Computed values

* Ta2NiSe7 [C2/m], hole-type charge carriers: HSE06+SOC thermopower S with 1e+18 carriers/cm³ at 900 K -1 μV K⁻¹, thermopower S with 1e+19 carriers/cm³ at 900 K 0 μV K⁻¹
* BaZnSn [P6_3/mmc], hole-type charge carriers: r2SCAN+SOC (remark: The undoped crystal's own electrons and holes change the coefficient by 10 μV/K or more up to 10²⁰ per cm³ at 300 K, up to 10²⁰ at 600 K and up to 10²¹ at 900 K, and the second set's often at heavier doping and lower temperature too. Those values, of which some even have their sign reversed, hang on the overlap, and on giving electrons and holes the same relaxation time. r2SCAN can close a real gap) thermopower S with 1e+18 carriers/cm³ at 900 K -9 μV K⁻¹, thermopower S with 1e+20 carriers/cm³ at 900 K -4 μV K⁻¹
* GeAs4Te7 [P-3m1], hole-type charge carriers: r2SCAN+SOC (remark: The undoped crystal's own electrons and holes change the coefficient by 10 μV/K or more up to 10¹⁸ per cm³ at 300 K, up to 10¹⁹ at 600 K and up to 10²⁰ at 900 K, and the second set's often at heavier doping and lower temperature too. Those values, of which some even have their sign reversed, hang on the gap, and on giving electrons and holes the same relaxation time. r2SCAN usually makes a gap too narrow) thermopower S with 1e+18 carriers/cm³ at 900 K -2 μV K⁻¹, thermopower S with 1e+19 carriers/cm³ at 900 K 24 μV K⁻¹
* Bi3ScSe6 [P2_1/m], n-type conduction: r2SCAN+SOC (remark: The undoped crystal's own electrons and holes change the coefficient by 10 μV/K or more up to 10¹⁹ per cm³ at 600 K and up to 10¹⁹ at 900 K, and the second set's often at heavier doping and lower temperature too. Those values hang on the gap, and on giving electrons and holes the same relaxation time. r2SCAN usually makes a gap too narrow. HSE06 gives these bands a gap of 0.56 eV) thermopower S with 1e+21 carriers/cm³ at 900 K -34 μV K⁻¹
* trigonal GeSb2Te4, n-type conduction: HSE06+SOC thermopower S with 1e+18 carriers/cm³ at 900 K 18 μV K⁻¹
* C4H14F5InN2 [Ibam], hole-type charge carriers: HSE06+SOC (remark: The holes are so heavy that they may hop rather than move in bands, which the calculation assumes) thermopower S with 1e+18 carriers/cm³ at 900 K 838 μV K⁻¹, thermopower S with 1e+19 carriers/cm³ at 900 K 639 μV K⁻¹, thermopower S with 1e+20 carriers/cm³ at 900 K 441 μV K⁻¹, thermopower S with 1e+21 carriers/cm³ at 900 K 241 μV K⁻¹
* Ca3LaP2N [Immm], hole-type charge carriers: HSE06+SOC thermopower S with 1e+18 carriers/cm³ at 900 K 666 μV K⁻¹, thermopower S with 1e+19 carriers/cm³ at 900 K 468 μV K⁻¹, thermopower S with 1e+20 carriers/cm³ at 900 K 275 μV K⁻¹, thermopower S with 1e+21 carriers/cm³ at 900 K 110 μV K⁻¹
* SrGeO4H2 [I-42d], holes: HSE06+SOC (remark: The holes are so heavy that they may hop rather than move in bands, which the calculation assumes) thermopower S with 1e+18 carriers/cm³ at 900 K 897 μV K⁻¹, thermopower S with 1e+19 carriers/cm³ at 900 K 698 μV K⁻¹, thermopower S with 1e+20 carriers/cm³ at 900 K 500 μV K⁻¹, thermopower S with 1e+21 carriers/cm³ at 900 K 302 μV K⁻¹
* HfGeTe [P4/nmm], hole-type charge carriers: HSE06+SOC thermopower S with 1e+18 carriers/cm³ at 900 K -1 μV K⁻¹, thermopower S with 1e+19 carriers/cm³ at 900 K -1 μV K⁻¹, thermopower S with 1e+20 carriers/cm³ at 900 K -1 μV K⁻¹
* Ta2PdS6 [C2/m], n-type conduction: r2SCAN+SOC (remark: The undoped crystal's own electrons and holes change the coefficient by 10 μV/K or more up to 10²⁰ per cm³ at 300 K, up to 10²⁰ at 600 K and up to 10²¹ at 900 K, and the second set's often at heavier doping and lower temperature too. Those values hang on the overlap, and on giving electrons and holes the same relaxation time. r2SCAN can close a real gap. HSE06 gives these bands a gap of 0.32 eV) thermopower S with 1e+18 carriers/cm³ at 900 K -7 μV K⁻¹
* Sn4GeTe4Se [R3m], n-type conduction: HSE06+SOC thermopower S with 1e+21 carriers/cm³ at 900 K -111 μV K⁻¹
* Sr2Ca2Bi2S [I4/mmm], n-type conduction: HSE06+SOC thermopower S with 1e+18 carriers/cm³ at 900 K -464 μV K⁻¹, thermopower S with 1e+19 carriers/cm³ at 900 K -328 μV K⁻¹, thermopower S with 1e+20 carriers/cm³ at 900 K -160 μV K⁻¹, thermopower S with 1e+21 carriers/cm³ at 900 K -87 μV K⁻¹
* LaAuSb2 [P4/nmm], hole-type charge carriers: r2SCAN+SOC (remark: The undoped crystal's own electrons and holes change the coefficient by 10 μV/K or more up to 10²¹ per cm³ at 300 K, up to 10²¹ at 600 K and up to 10²¹ at 900 K, and the second set's often at heavier doping and lower temperature too. Those values, of which some even have their sign reversed, hang on the overlap, and on giving electrons and holes the same relaxation time. r2SCAN can close a real gap. HSE06 gives these bands no gap) thermopower S with 1e+20 carriers/cm³ at 900 K -25 μV K⁻¹
* D024 ZrPt3 [P63/mmc], electrons: r2SCAN+SOC (remark: The undoped crystal's own electrons and holes change the coefficient by 10 μV/K or more up to 10²¹ per cm³ at 300 K, up to 10²¹ at 600 K and up to 10²¹ at 900 K, and the second set's often at heavier doping and lower temperature too. Those values, of which some even have their sign reversed, hang on the overlap, and on giving electrons and holes the same relaxation time) thermopower S with 1e+18 carriers/cm³ at 900 K 2 μV K⁻¹, thermopower S with 1e+19 carriers/cm³ at 900 K 2 μV K⁻¹, thermopower S with 1e+20 carriers/cm³ at 900 K 1 μV K⁻¹
* InCl3 [C2/m], hole-type charge carriers: HSE06+SOC thermopower S with 1e+18 carriers/cm³ at 900 K 879 μV K⁻¹, thermopower S with 1e+19 carriers/cm³ at 900 K 681 μV K⁻¹, thermopower S with 1e+20 carriers/cm³ at 900 K 482 μV K⁻¹, thermopower S with 1e+21 carriers/cm³ at 900 K 285 μV K⁻¹
* FeTiTe [F-43m], n-type conduction: HSE06+SOC thermopower S with 1e+18 carriers/cm³ at 900 K -916 μV K⁻¹, thermopower S with 1e+19 carriers/cm³ at 900 K -718 μV K⁻¹, thermopower S with 1e+20 carriers/cm³ at 900 K -520 μV K⁻¹, thermopower S with 1e+21 carriers/cm³ at 900 K -321 μV K⁻¹
* MgHg4S5 [I-4m2], holes: HSE06+SOC thermopower S with 1e+18 carriers/cm³ at 900 K 598 μV K⁻¹, thermopower S with 1e+19 carriers/cm³ at 900 K 501 μV K⁻¹, thermopower S with 1e+20 carriers/cm³ at 900 K 306 μV K⁻¹, thermopower S with 1e+21 carriers/cm³ at 900 K 131 μV K⁻¹
* shimazakiite-4O (Ca2B2O5), hole-type charge carriers: HSE06+SOC (remark: The holes are so heavy that they may hop rather than move in bands, which the calculation assumes) thermopower S with 1e+18 carriers/cm³ at 900 K 810 μV K⁻¹, thermopower S with 1e+19 carriers/cm³ at 900 K 611 μV K⁻¹, thermopower S with 1e+20 carriers/cm³ at 900 K 413 μV K⁻¹, thermopower S with 1e+21 carriers/cm³ at 900 K 215 μV K⁻¹
* half-Heusler TiIrSb, n-type conduction: HSE06+SOC thermopower S with 1e+18 carriers/cm³ at 900 K -806 μV K⁻¹, thermopower S with 1e+19 carriers/cm³ at 900 K -609 μV K⁻¹, thermopower S with 1e+20 carriers/cm³ at 900 K -411 μV K⁻¹, thermopower S with 1e+21 carriers/cm³ at 900 K -221 μV K⁻¹
* La4Se7S [P1], electrons: r2SCAN+SOC (remark: The undoped crystal's own electrons and holes change the coefficient by 10 μV/K or more up to 10¹⁹ per cm³ at 600 K and up to 10¹⁹ at 900 K, and the second set's often at heavier doping and lower temperature too. Those values, of which some even have their sign reversed, hang on the gap, and on giving electrons and holes the same relaxation time. r2SCAN usually makes a gap too narrow) thermopower S with 1e+19 carriers/cm³ at 900 K -8 μV K⁻¹
* SrP8N14 [Cmcm], n-type conduction: r2SCAN+SOC thermopower S with 1e+18 carriers/cm³ at 900 K -642 μV K⁻¹, thermopower S with 1e+19 carriers/cm³ at 900 K -444 μV K⁻¹, thermopower S with 1e+20 carriers/cm³ at 900 K -250 μV K⁻¹, thermopower S with 1e+21 carriers/cm³ at 900 K -90 μV K⁻¹
* Ba2Ge [Pnma], hole-type charge carriers: r2SCAN+SOC (remark: The undoped crystal's own electrons and holes change the coefficient by 10 μV/K or more up to 10¹⁸ per cm³ at 300 K, up to 10¹⁹ at 600 K and up to 10²⁰ at 900 K, and the second set's often at heavier doping and lower temperature too. Those values, of which some even have their sign reversed, hang on the gap, and on giving electrons and holes the same relaxation time. r2SCAN usually makes a gap too narrow. HSE06 gives these bands a gap of 0.33 eV) thermopower S with 1e+18 carriers/cm³ at 900 K -30 μV K⁻¹, thermopower S with 1e+19 carriers/cm³ at 900 K 21 μV K⁻¹
* 10H-SiC [P3m1], n-type conduction: HSE06+SOC thermopower S with 1e+18 carriers/cm³ at 900 K -642 μV K⁻¹, thermopower S with 1e+19 carriers/cm³ at 900 K -444 μV K⁻¹, thermopower S with 1e+20 carriers/cm³ at 900 K -250 μV K⁻¹, thermopower S with 1e+21 carriers/cm³ at 900 K -84 μV K⁻¹
* Sb2Te2Se [R3m], n-type conduction: HSE06+SOC thermopower S with 1e+18 carriers/cm³ at 900 K -16 μV K⁻¹
* Sn2Sb2Te5 [P-3m1], hole-type charge carriers: HSE06+SOC thermopower S with 1e+21 carriers/cm³ at 900 K 89 μV K⁻¹
* Rb2PbO3 [Cmc21], holes: HSE06+SOC thermopower S with 1e+18 carriers/cm³ at 900 K 764 μV K⁻¹, thermopower S with 1e+19 carriers/cm³ at 900 K 566 μV K⁻¹, thermopower S with 1e+20 carriers/cm³ at 900 K 367 μV K⁻¹, thermopower S with 1e+21 carriers/cm³ at 900 K 166 μV K⁻¹
* LaPdAs [P63/mmc], electrons: HSE06+SOC thermopower S with 1e+18 carriers/cm³ at 900 K 5 μV K⁻¹, thermopower S with 1e+19 carriers/cm³ at 900 K 4 μV K⁻¹
* LiBa2Si3 [Fddd], electrons: HSE06+SOC thermopower S with 1e+18 carriers/cm³ at 900 K -58 μV K⁻¹
* Sr2CaAsN [Imma], hole-type charge carriers: HSE06+SOC thermopower S with 1e+18 carriers/cm³ at 900 K 600 μV K⁻¹, thermopower S with 1e+19 carriers/cm³ at 900 K 409 μV K⁻¹, thermopower S with 1e+20 carriers/cm³ at 900 K 236 μV K⁻¹, thermopower S with 1e+21 carriers/cm³ at 900 K 121 μV K⁻¹
* Y2WO6 [P212121], holes: hybrid DFT (HSE06) (remark: The holes are so heavy that they may hop rather than move in bands, which the calculation assumes) thermopower S with 1e+18 carriers/cm³ at 900 K 820 μV K⁻¹, thermopower S with 1e+19 carriers/cm³ at 900 K 622 μV K⁻¹, thermopower S with 1e+20 carriers/cm³ at 900 K 424 μV K⁻¹, thermopower S with 1e+21 carriers/cm³ at 900 K 230 μV K⁻¹
* gamma′-GaSe [R-3m], hole-type charge carriers: HSE06+SOC thermopower S with 1e+20 carriers/cm³ at 900 K 188 μV K⁻¹
* Ba3LaScS6 [R-3c], n-type conduction: r2SCAN+SOC thermopower S with 1e+21 carriers/cm³ at 900 K -127 μV K⁻¹